First-principles data

- polar orthorhombic HfO2 in No. 29, Sc_Hf-H_i pair, charge -1, spin 1/2, about C1 symmetry, nucleus: O with 1 H at 1.03 Å, 1 Sc at 2.14 Å and 2 Hf at 2.18 to 2.30 Å, 1.03 Å from the atom with the most spin: HSE06 (remark: this charge is never the stable one; the electron may be partly the host's own) ¹⁷O A_iso -95.6 MHz, anisotropic ¹⁷O hyperfine coupling constant b (A∥ = a + 2b) -15.6 MHz, ¹⁷O NQCC -5.70 MHz, quadrupolar asymmetry parameter η_Q 0.12, integrated spin magnetization in the atom's Voronoi volume 0.094 electrons, spin-up minus spin-down s occupation in the atom's PAW sphere 0.010 electrons
- gas-phase oxygen transfer NbHCp2 + N2O → NbH(O)Cp2 + N2: ωB97M-V//ωB97X-D3(BJ) (remark: this method missed its lab check on activation energies; a far lower saddle may exist) 298 K activation enthalpy for the singlet channel measured from the separated-reactant asymptote -53.9 kJ/mol
- surface reaction SiH3CH3_ad → SiH2CH3_ad + H_ad on Si-terminated NbSi2(10-12) in the presence of 5.2 coadsorbed I per nm², simulation cell of 1.53 nm² in the surface plane: optB88-vdW//rev-vdW-DF2 (remark: the same calculation in rev-vdW-DF2 missed its lab check on clean surfaces' barriers; the surface itself rearranges; the layer rearranges into a higher form than its reference, and a lower one may exist; any barrier to entering the layer is left out) TS energy vs. gas-phase reactant -0.30 eV
- amorphous In-Ga-Zn oxide (In:Ga:Zn = 3:2:1), O atom (neighbours Ga at 1.83 Å (which has 4 O), Zn at 1.92 Å (4 O), In at 2.12 Å (5 O); 2.49 Å from the defect) at an O vacancy with one H 2.4 Å away (charge -1; as H on metal; the missing O was bonded to 1 In, 1 Ga and 2 Zn; the metals nearest to the vacant site are In at 1.7 Å, In at 1.9 Å, Ga at 2.5 Å, In at 2.5 Å and In at 3.4 Å): r2SCAN (remark: not checked against measurements; a learned potential made the glass; it may ionize in a larger cell; metals trap two of the electrons, and in HSE06 such forms are almost never as stable as charge +1; without the cell's charged background, about 0.2 eV higher per unit of positive charge; with the core hole its sign may differ) initial-state O 1s binding energy relative to the average for oxygen in the defect-free film -0.44 eV, initial-state O 1s core-level shift (CLS) from the same atom's binding energy in the pristine structure -0.67 eV
- α-quartz SiO2(0001) with 9.7 geminal silanols per nm², etch step (*O)2SiF2 + HCl(g) + H2O(g) → (*O)SiClF2 + *OH + H2O(g) (HCl breaking the Si-O back bond, with H2O as the proton's relay), 1.44 nm² cell: transition-state theory on HSE06-D3(BJ)//r²SCAN+rVV10 with a CCSD(T) cluster correction (remark: r2SCAN+rVV10 missed its lab check on barriers; a higher saddle may lie on the way; a proton is already shared or passed in the adsorbed state; the saddle covers only a later part of the step; this method's largest rise lies between other states) log10 of the rate constant in s⁻¹ for passage from the adsorbed state through the TS at 25 °C -18.2, log10 of the rate constant in s⁻¹ for passage from the adsorbed state through the TS at 250 °C -5.2, log10 of the rate constant in s⁻¹ for passage from the adsorbed state through the TS at 600 °C 1.8
- the transition state of the gas-phase ligand exchange MoHCp(CO)3 + AlCl3 → MoCpCl(CO)3 + AlHCl2, singlet path: ωB97X-D3(BJ) d(Mo–H) of the breaking bond 2.50 Å, Mayer bond order for the Mo-H bond being cleaved 0.18, d(Al–Cl) of the breaking bond 2.20 Å, Mayer bond order for the Al-Cl bond being cleaved 0.79, forming Mo–Cl bond length 2.90 Å, Mayer bond order of the incipient Mo···Cl bond 0.35
- the reaction CH2NC* → CH2* + CN* on Al/Cu-terminated η2-CuAl(001) (axes b < c < a): r²SCAN+rVV10//rev-vdW-DF2 (remark: the same calculation in rev-vdW-DF2 missed its lab check) intrinsic activation energy of the surface step, from the adsorbed reactant 1.16 eV
- amorphous In-Zn oxide (In:Zn = 2:1), O atom (bonded to 2 In and 2 Zn; 2.85 Å from the defect) at an O vacancy holding one H (charge +1; as H on metal; the missing O was bonded to 1 In and 2 Zn; nearest metals Zn at 1.9 Å, In at 1.9 Å, Zn at 2.4 Å, In at 3.4 Å and In at 3.5 Å): LAK on r²SCAN geometries (remark: such values missed their lab check; a learned potential made the glass) ¹⁷O C_Q 3.67 MHz
- B/Lu co-substituted AlN in the layered hexagonal phase, kept flat, with cation-site fractions of 4.17% and 4.17%, respectively, 0 GPa, Al44B2Lu2N48 quasirandom supercell, single configuration: r²SCAN+rVV10 CN_eff(N) 4.1, mean bond distance of N to its bonded neighbours 1.909 Å
- Zr-site Zn in amorphous Cu50Zr50, average over sites: r2SCAN (remark: not checked against measurements; a learned potential made the glass; only 1 site gave a value) substitutional energy with respect to bulk zinc and bulk zirconium 0.10 eV
- interstitial Ge in a-C:H (36 at.% H), charge state q = 0, lowest-energy site per supercell, averaged over supercells: r2SCAN (remark: the glass is a bond-switching model) q_Bader(Ge) 0.68 e, total magnetisation 0.0 Bohr magnetons
- pre-reactive complex of the abstraction IrH(PF3)4 + NH2 → Ir(PF3)4 + NH3 in the gas phase, multiplicity = 2: ωB97M-V//ωB97X-D3(BJ) (remark: not checked against measurements; strong spin-orbit coupling is left out) relative enthalpy ΔH at 298 K (isolated reactants taken as zero) -7.3 kJ/mol
- w-AlN, B_Al-S_N pair, charge 0, spin 1/2, about Cs symmetry, nucleus: Al with 4 N at 1.88 to 1.92 Å, 2.49 Å from the atom with the most spin, mean of 2 alike: PBEsol on HSE06 geometries (remark: this charge is never the stable one; the isotropic part lacks core polarization) isotropic component of the aluminum-27 hyperfine interaction -1.72 MHz, ²⁷Al anisotropic hyperfine constant b (A∥ = a + 2b) 5.17 MHz
- β-Si3N4, Tc_Si, charge 0, spin 1/2, about Cs symmetry, nucleus: N with 2 Si at 1.70 to 1.71 Å and 1 Tc at 1.90 Å, 1.9 Å from the atom with the most spin, mean of 2 alike: HSE06 principal component of A(¹⁴N) with the smallest absolute value -4.51 MHz, ¹⁴N principal hyperfine coupling constant (middle by magnitude) -4.66 MHz, largest-magnitude principal component of the nitrogen-14 hyperfine interaction 10.9 MHz, part of the ¹⁴N hyperfine constant a_iso due to core-electron spin polarization -4.30 MHz
- diamond cubic Si in Fd-3m, Au on Si's site next to Sb on Si's site, charge 0, spin 1, about C3v symmetry, nucleus: Sb with 3 Si at 2.52 to 2.53 Å and 1 Au at 2.62 Å, part of the defect, 2.62 Å from the atom with the most spin: r²SCAN on HSE06 geometries (remark: the ground state is unsure; rough, as it's sensitive to the k-mesh; the isotropic part lacks core polarization; in a test radical the isotropic part was over 25% off the all-electron value) isotropic HFCC a_iso of antimony-121 -75.0 MHz, axial hyperfine parameter b of ¹²¹Sb (A∥ = A_iso + 2b) -3.00 MHz
- gaseous Mo(SiH3O)2(acac)2, acac: acetylacetonate: ωB97X-D3(BJ) permanent dipole moment 5.29 D